When ZnCo3Fe7GeO16 (Cm) is calculated with r2SCAN+U, the shear elastic modulus is 67 GPa and the Young's modulus of elasticity is 178 GPa.
We ran r2SCAN+rVV10 on MgTe (F-43m) and found that its shear elastic modulus is 13 GPa and its Young's modulus of elasticity is 36 GPa.
When CuVO2 (R-3m) is calculated with DFT (r2SCAN), the shear elastic modulus is 58 GPa and the Young's modulus of elasticity is 157 GPa.
We ran DFT (LDA) on Ca3Fe4Sn13 (Pm-3n) and found that its shear elastic modulus is 40 GPa and its Young's modulus of elasticity is 103 GPa.